Task: estimate the DFT-HSE06 result for Ni3B2O6 kotoite.
Answer: net moment 0.0 μB per atom

Task: estimate the DFT-r2SCAN result for Hf31WO64 [P-42m] (remark: the magnetic order is undecided).
Answer: net moment 0.0 μB per atom

Task: estimate the DFT-r2SCAN result for MoTa6PtLa8O32 [P1].
Answer: net moment 0.0 μB per atom

Q: What does DFT-r2SCAN give for Ga3Pt3Y2 [Im-3m]?
A: The net moment is 0.0 μB per atom.

Task: estimate the DFT (LDA) result for ZnSrSi [P63/mmc].
Answer: net moment 0.0 μB per atom

Q: What does DFT-r2SCAN give for NaU2N3 [P63/mmc]?
A: The net moment is 0.0 μB per atom.

Task: estimate the r²SCAN+rVV10 result for BiAlB2O6 [C2].
Answer: net moment 0.0 μB per atom

Task: estimate the DFT-r2SCAN result for HgNa2SiS4 [I-4].
Answer: net moment 0.0 μB per atom